First-principles data

GaBPSb in P3m1, +4.5% biaxial strain in the (0001) plane, other dimensions held by DFT-PBE => calculated minimum direct band gap 0.291 eV